DFT (PBEsol) gives Fe$_3$Ru$_4$Si (I4/mmm) an atomic volume of 12.4 Å^3/atom.
HSE06 hybrid DFT gives CuHg2GaS4 (I-42m) an atomic volume of 22.3 Å^3/atom.